DFT results

H2O (P42nm), +3.6% uniaxial strain along [001], other dimensions held / DFT (LDA) (remark: doubtful) / hole conductivity effective mass (directional harmonic mean) 1.902 m₀
GeSi3O8 (Cmmm), +1.6% biaxial strain in the (001) plane / DFT-PBEsol / hole conductivity effective mass (directional harmonic mean) 1.302 m₀ / E(ε) − E(0) 5.504 meV per atom / mean biaxial stress (tension positive) 6.917 GPa
Sn3GeSi2N8 (C2) / DFT-PBE / hole conductivity effective mass (directional harmonic mean) 1.577 m₀
HfSn3O8 (C222), at the lattice parameters of HfTi3O8 / r2SCAN+D3(BJ)-ATM / hole conductivity effective mass (directional harmonic mean) 2.107 m₀
BST 50/50 (R3m) / DFT-PBE / hole conductivity effective mass (directional harmonic mean) 1.374 m₀
Ge2STe (Cm), biaxially strained by +2% in the (001) plane / DFT-PBE / hole conductivity effective mass (directional harmonic mean) 0.303 m₀ / E(ε) − E(0) 3.319 meV per atom / mean biaxial stress (tension positive) 1.013 GPa
calcite-type zinc(II) carbonate, biaxially strained by +1% in the (0001) plane / DFT-PBEsol / hole conductivity effective mass (directional harmonic mean) 1.662 m₀ / E(ε) − E(0) 1.497 meV per atom / mean biaxial stress (tension positive) 2.819 GPa
14H-carborundum (P3m1), biaxially strained by +1.5% in the (10-10) plane / DFT-PBEsol / hole conductivity effective mass (directional harmonic mean) 0.707 m₀ / E(ε) − E(0) 7.063 meV per atom / mean biaxial stress (tension positive) 7.810 GPa; vs observed: unstrained SiC (alpha, wurtzite, P63mc): hole mass 1 m_e (300 K)
scandium orthoaluminate (Cm), -3.6% axial strain in the [001] direction / DFT-PBE / hole conductivity effective mass (directional harmonic mean) 2.626 m₀
SnZnSe2, nanosheet / DFT-PBE (remark: doubtful) / hole conductivity effective mass (directional harmonic mean) 0.234 m₀
InPO3 (R3m) / DFT (LDA) / hole conductivity effective mass (directional harmonic mean) 0.936 m₀ / C11 173.3 GPa / C12 57.91 GPa / C13 76.19 GPa / C33 235.0 GPa
Cd2Sc2InGaO8 (C2/m) / SCAN (remark: doubtful) / hole conductivity effective mass (directional harmonic mean) 1.609 m₀
SrBaHf2O6 (P4/mmm) / DFT-PBE (remark: doubtful) / hole conductivity effective mass (directional harmonic mean) 1.221 m₀
AlSi2NbO8 (I-4m2) / DFT-PBE / hole conductivity effective mass (directional harmonic mean) 1.956 m₀
ZrSi2N4 (R3m) / r2SCAN+rVV10 (remark: doubtful) / hole conductivity effective mass (directional harmonic mean) 0.912 m₀
MgZnO2 (R-3m), biaxially strained by +1.5% in the (0001) plane / DFT-PBEsol / hole conductivity effective mass (directional harmonic mean) 1.212 m₀
Li2TaNbO6 (R-3) / DFT-PBE / hole conductivity effective mass (directional harmonic mean) 1.848 m₀
Cd2MnSeTe2 (Imm2), biaxially strained by -1% in the (001) plane / DFT (LDA) (remark: doubtful: the gap is so narrow that the bands may be inverted) / hole conductivity effective mass (directional harmonic mean) 0.101 m₀
Mg2CdZnO4 (Pm) / AM05 (remark: doubtful) / hole conductivity effective mass (directional harmonic mean) 0.706 m₀
Zr2PbSiO8 (I-4) / DFT (r2SCAN) (remark: doubtful) / hole conductivity effective mass (directional harmonic mean) 2.788 m₀
BaSrZr2O6 (P4/mmm), +1.5% biaxial strain in the (001) plane, other dimensions held / DFT-PBE (remark: doubtful) / hole conductivity effective mass (directional harmonic mean) 1.253 m₀
alpha-quartz SiO2 (P3221), -1% uniaxial strain along [11-20] / DFT-PBE (remark: doubtful) / hole conductivity effective mass (directional harmonic mean) 3.422 m₀
Mg3Zn3S5Se (P3m1), -1.5% axial strain in the [11-20] direction / DFT (r2SCAN) / hole conductivity effective mass (directional harmonic mean) 0.484 m₀ / E(ε) − E(0) 1.204 meV per atom / σ (uniaxial, tension positive) -1.173 GPa
magnesium ditantalate (P4_2/mnm), at 12 gigapascals / GLLB-SC / hole conductivity effective mass (directional harmonic mean) 2.182 m₀
InAl2GaSe6, nanosheet, both in-plane lattice constants changed by +2.4% / optB88-vdW / hole conductivity effective mass (directional harmonic mean) 0.585 m₀
HfZrGe2O8 (I-4), biaxially strained by -2% in the (001) plane / DFT-PBE (remark: doubtful) / hole conductivity effective mass (directional harmonic mean) 1.488 m₀ / E(ε) − E(0) 13.08 meV per atom
ZnSnO2 (P4mm), at the lattice parameters of CdSnO2 / PBE+D3 / hole conductivity effective mass (directional harmonic mean) 1.213 m₀
In5Al3N8 (C2/m), biaxially strained by -0.5% in the (010) plane / SCAN / hole conductivity effective mass (directional harmonic mean) 0.686 m₀
Pb4SSe3 (Pmm2) / GLLB-SC (remark: doubtful) / hole conductivity effective mass (directional harmonic mean) 0.160 m₀
cubic perovskite calcium tin oxide (Pm-3m) / GLLB-SC (remark: doubtful) / hole conductivity effective mass (directional harmonic mean) 1.153 m₀
Al8Te4Se3S (P3m1) / PBE+D3(BJ) / hole conductivity effective mass (directional harmonic mean) 0.353 m₀
GeBi2Sb2Te7 (P-3m1) / rev-vdW-DF2 (remark: doubtful: the gap is so narrow that the bands may be inverted) / hole conductivity effective mass (directional harmonic mean) 0.055 m₀